hybrid DFT (HSE06) predicts that ScZr₂Zn₆ (No. 191) (remark: doubtful: it includes the strain energy of another functional's geometry) has a formation energy of -0.32 eV per atom. In the lab, unstrained Ga2O3 (corundum, R-3c) shows a smallest direct gap of 5.32 eV. MS1 gives alpha-gallium oxide (+3% (101̄0) biaxial strain, out-of-plane dimension fixed) a calculated smallest direct gap of 2.679 eV. SevenNet-0 (machine-learned potential) gives MoAuSe₄ (No. 10) an elastic Debye temperature of 164.3 K. PET-OMAD-S (machine-learned potential) gives fluorite-type platinum dialuminide a shear modulus (Hill average) of 45.35 GPa, a Young's modulus (Hill average) of 122.2 GPa, an elastic constant C11 of 181.5 GPa, an elastic constant C12 of 108.9 GPa, an elastic constant C44 of 52.63 GPa and a highest zone-centre vibration of the computed cell of 331.3 cm⁻¹.